Simulation summary

We ran hybrid DFT (HSE06) on a Ge dopant on an Al site complexed with the Al vacancy in corundum (Al2O3) (charge +1, spin 3/2, about C3 symmetry, nucleus: Al with 6 O at 1.79 to 2.04 Å, 1.94 Å from the atom with the most spin, mean of 3 alike) (remark: a state with opposed spins is lower; the ground state is unsure; the isotropic part lacks core polarization) and found that its aluminum-27 A-tensor principal value closest to zero is -4.61 MHz, its intermediate-magnitude principal value of the ²⁷Al hyperfine tensor is -5.89 MHz and its largest-magnitude principal component of A(²⁷Al) is -6.12 MHz.
We ran hybrid DFT (HSE06) on an Al-on-N antisite defect in wurtzite AlN (space group P63mc) (charge 0, spin 1, about C3v symmetry, nucleus: Al with 3 N at 1.86 to 1.87 Å and 1 Al at 2.32 Å, 2.32 Å from the atom with the most spin, mean of 3 alike) (remark: the isotropic part lacks core polarization) and found that its aluminum-27 A-tensor principal value closest to zero is 100 MHz, its intermediate-magnitude principal value of the ²⁷Al hyperfine tensor is 100 MHz and its largest-magnitude principal component of A(²⁷Al) is 142 MHz.